First-principles data

With r2SCAN+rVV10, we obtain for the removal of one surface atom as Ru(g) on H-adsorbed Ru(0001) (θ = 15.9 H/nm², initially adsorbate-free surface) (A = 0.76 nm² per surface cell) (remark: not checked against measurements; an upper bound) a removal energy at the easiest site found, with any ligands taken from the surface of 8.56 eV.